First-principles data

formula, space group, functional, minimum Y–Te interatomic distance [Å], minimum La–Te interatomic distance [Å]
orthorhombic La2YTe3, No. 71, r²SCAN+rVV10, 3.08, 3.19